Crystal, Case, Method, Remark, Result
clean Si(100) p(2×2) with buckled dimers, "reaction SiH2I2 → SiH2I* + I* (dissociative adsorption), in-plane supercell area of 1.18 nm²", r2SCAN+rVV10, -, ZPE correction to E_ads (before reaction) 0.01 eV; ΔZPE of reaction from the separated reactants to the product 0.02 eV
Cl-covered Ge(111), "reaction GeH4(g) + Cl* → GeH3* + HCl(g) (exchange with a surface group; the two bonds swap partners) at a surface Ge atom, A = 1.25 nm² per surface cell", r2SCAN+rVV10, -, ΔZPE_ads before reaction 0.02 eV; zero-point energy correction to the reaction energy from the separated reactants to the separated products -0.01 eV
wurtzite-phase ZnO (10-10) surface without adsorbates, "etch step SF4(g) → F (on 2 Zn) + SF3 (on 1 O) (SF4 breaking its S-F bond), simulation cell of 1.34 nm²", r2SCAN+rVV10, the adsorbed state is a chemically bound adduct; the path starts from an adduct, ZPE correction to E_ads (before reaction) -0.01 eV
pristine Ta(110) surface, "reaction CoCp(CO)2 → Co(C5H5)(CO)* + CO* (dissociative adsorption), A = 1.23 nm² per surface cell", r2SCAN+rVV10, -, ΔZPE_ads before reaction -0.05 eV; ΔZPE of reaction (separated reactants → product) -0.06 eV
hydroxyl-covered (0001) face of hexagonal La2O3 with an areal density of 10.0 OH nm⁻², "reaction O-H* + TaCl5 → O-TaCl4* + HCl (first ligand exchange), A = 1.20 nm² per surface cell", r2SCAN+rVV10, other bonds change too, ΔZPE_ads before reaction 0.01 eV
(101) face of α-cristobalite (SiO2) bearing 4.9 single silanols (≡Si–OH) per square nanometre, "reaction O-AlMe2* + AcOH → O-AlMe(OAc)* + CH4 (co-reactant's ligand exchange; following O-H* + AlMe3 → O-AlMe2* + CH4; the grafted Al is bonded to one O and one OH of the surface), in-plane supercell area of 1.63 nm²", r2SCAN+rVV10, includes a rearrangement of the surface, ZPE correction to E_ads (before reaction) 0.02 eV
"m-HfO2(-111), clean surface", "etch step Cl2(g) → Cl (on 1 Hf and 1 O) + Cl (on 1 Hf), with the surface's Hf-O parted (Cl2 breaking its Cl-Cl bond), surface area of 1.31 nm² per cell", r2SCAN+rVV10, -, zero-point energy correction to the pre-reaction adsorption energy 0.03 eV; ΔZPE of reaction (separated reactants → product) 0.04 eV
pristine Cu(110) surface, "reaction Ti(NMe2)4 → Ti(NMe2)3* + NMe2* (dissociative adsorption), A = 1.08 nm² per surface cell", r2SCAN+rVV10, -, ΔZPE_ads before reaction 0.00 eV; ΔZPE of reaction (separated reactants → product) -0.01 eV
"a-Si2N2O with coverages of 1.7 nm⁻² for NH2, 3.4 nm⁻² for OH and 3.4 nm⁻² for NH", "etch step (*N)(*O)2SiF + HF(g) → (*O)2SiF2 + *NH (HF breaking the Si-N back bond, with a neighbouring group of the surface as the proton's relay), at the reacting Si, whose initial neighbours F, O, O and N sit at 1.59, 1.62, 1.62 and 1.70 Å, with cleavage of the 1.70 Å bond, lateral cell area 1.18 nm²", r2SCAN+rVV10, "one patch of a glass that a learned potential made; one site of one small amorphous model; the surface is metastable, as it has a lower form", ZPE correction to E_ads (before reaction) 0.06 eV